First-principles data

## Pu2ThRb3S6 (C2/m)
r²SCAN+rVV10 results
mean Rb Bader volume: 27.9 Å3
mean Th Bader volume: 21.4 Å3
mean Pu Bader volume: 21.9 Å3
mean S Bader volume: 32.8 Å3

## HfNiIrIn (F-43m)
r2SCAN results
mean Hf Bader volume: 12.8 Å3
mean Ni Bader volume: 14.1 Å3
mean Ir Bader volume: 22.6 Å3
mean In Bader volume: 15.5 Å3

## Ti8BaO16 (P-1)
r²SCAN+U results
mean Ba Bader volume: 26.4 Å3
mean Ti Bader volume: 7.1 Å3
mean O Bader volume: 13.6 Å3

## InPt2Pd4 (C2/m)
r2SCAN results
mean Pd Bader volume: 15.3 Å3
mean Pt Bader volume: 16.9 Å3
mean In Bader volume: 13.9 Å3

## GaIr (C2/m)
r2SCAN results
mean Ir Bader volume: 18.0 Å3
mean Ga Bader volume: 10.0 Å3

## Sc3RhIn3Sn2 (P-62m)
r2SCAN results
mean Sc Bader volume: 13.2 Å3
mean Rh Bader volume: 23.4 Å3
mean In Bader volume: 22.6 Å3
mean Sn Bader volume: 33.3 Å3

## ScYLa2Se6 (P2_1/c)
r²SCAN+rVV10 results
mean La Bader volume: 22.1 Å3
mean Y Bader volume: 14.7 Å3
mean Sc Bader volume: 10.6 Å3
mean Se Bader volume: 33.2 Å3

## Pd5Ir (P-6m2)
r2SCAN results
mean Ir Bader volume: 15.4 Å3
mean Pd Bader volume: 14.8 Å3

## Na5Ca2AlP4O16 (Cc)
r2SCAN results
mean Na Bader volume: 8.7 Å3
mean Ca Bader volume: 12.0 Å3
mean Al Bader volume: 3.5 Å3
mean P Bader volume: 2.8 Å3
mean O Bader volume: 16.7 Å3

## C27H27NO4 (P1)
r²SCAN+rVV10 results
mean C Bader volume: 9.7 Å3
mean H Bader volume: 6.0 Å3
mean O Bader volume: 15.5 Å3
mean N Bader volume: 12.2 Å3

## MnCo2Te3 (P2_1/m)
r²SCAN+rVV10 results
mean Co Bader volume: 13.0 Å3
mean Mn Bader volume: 12.3 Å3
mean Te Bader volume: 32.8 Å3

## VIrTe4 (Pmn2_1)
r²SCAN+rVV10 results
mean Ir Bader volume: 19.5 Å3
mean V Bader volume: 11.1 Å3
mean Te Bader volume: 30.6 Å3

## VPbF5 (I4/m)
r²SCAN+U results
mean Pb Bader volume: 21.5 Å3
mean V Bader volume: 7.7 Å3
mean F Bader volume: 14.1 Å3

## Ce4Pd10In21 (C2/m)
r2SCAN results
mean Ce Bader volume: 22.2 Å3
mean Pd Bader volume: 21.5 Å3
mean In Bader volume: 21.5 Å3

## AuNiMg2 (P4/mmm)
r2SCAN results
mean Mg Bader volume: 5.5 Å3
mean Ni Bader volume: 21.9 Å3
mean Au Bader volume: 29.6 Å3

## Al2Au2MgY (P-3m1)
r2SCAN results
mean Y Bader volume: 16.2 Å3
mean Mg Bader volume: 5.8 Å3
mean Au Bader volume: 35.9 Å3
mean Al Bader volume: 11.3 Å3

## (C4H8O2S2)(C4H6O4) (P-1)
r²SCAN+rVV10 results
mean C Bader volume: 7.9 Å3
mean H Bader volume: 5.0 Å3
mean O Bader volume: 16.5 Å3
mean S Bader volume: 15.5 Å3

## Ba2GeSi3O10 (P2_1)
r2SCAN results
mean Ba Bader volume: 25.4 Å3
mean Ge Bader volume: 8.1 Å3
mean Si Bader volume: 2.8 Å3
mean O Bader volume: 17.8 Å3

## SnInPtCa (Cmc2_1)
r2SCAN results
mean Ca Bader volume: 14.2 Å3
mean Pt Bader volume: 27.4 Å3
mean In Bader volume: 23.3 Å3
mean Sn Bader volume: 25.6 Å3

## Al4Ir2Ca (Pnma)
r2SCAN results
mean Ca Bader volume: 12.5 Å3
mean Ir Bader volume: 36.8 Å3
mean Al Bader volume: 8.8 Å3

## V2Si4O11 (P-1)
r²SCAN+U results
mean V Bader volume: 8.8 Å3
mean Si Bader volume: 2.7 Å3
mean O Bader volume: 15.2 Å3

## InPbLiCl6 (P-31c)
r²SCAN+rVV10 results
mean Li Bader volume: 3.6 Å3
mean Pb Bader volume: 24.3 Å3
mean In Bader volume: 13.5 Å3
mean Cl Bader volume: 31.0 Å3

## CoNiSi4 (R-3m)
r2SCAN results
mean Co Bader volume: 13.2 Å3
mean Ni Bader volume: 13.5 Å3
mean Si Bader volume: 12.3 Å3

## RhCa3Sr (P-1)
r2SCAN results
mean Sr Bader volume: 30.3 Å3
mean Ca Bader volume: 28.4 Å3
mean Rh Bader volume: 64.6 Å3

## LaSiP3 (P2_1/c)
r2SCAN results
mean La Bader volume: 21.9 Å3
mean Si Bader volume: 8.7 Å3
mean P Bader volume: 26.7 Å3

## MnNaK2F6 (I4/mmm)
r²SCAN+U results
mean K Bader volume: 19.0 Å3
mean Na Bader volume: 7.3 Å3
mean Mn Bader volume: 7.3 Å3
mean F Bader volume: 15.0 Å3

## Zn2Rh5Fe (I4/mmm)
r2SCAN results
mean Fe Bader volume: 9.9 Å3
mean Rh Bader volume: 15.2 Å3
mean Zn Bader volume: 10.8 Å3

## Al5Ni2La (Immm)
r2SCAN results
mean La Bader volume: 22.4 Å3
mean Ni Bader volume: 28.6 Å3
mean Al Bader volume: 11.3 Å3

## C14H10Cl3NO4 (C2)
r²SCAN+rVV10 results
mean C Bader volume: 9.4 Å3
mean H Bader volume: 4.9 Å3
mean O Bader volume: 16.2 Å3
mean N Bader volume: 12.2 Å3
mean Cl Bader volume: 30.6 Å3

## CaLaIr2Zn (Imm2)
r2SCAN results
mean Ca Bader volume: 13.3 Å3
mean La Bader volume: 21.7 Å3
mean Ir Bader volume: 26.8 Å3
mean Zn Bader volume: 16.8 Å3

## Sn2Pt2Sr (C2/m)
r2SCAN results
mean Sr Bader volume: 19.7 Å3
mean Pt Bader volume: 26.4 Å3
mean Sn Bader volume: 23.8 Å3

## BiScRuO6 (P-31c)
r2SCAN results
mean Bi Bader volume: 15.9 Å3
mean Sc Bader volume: 8.2 Å3
mean Ru Bader volume: 9.7 Å3
mean O Bader volume: 13.2 Å3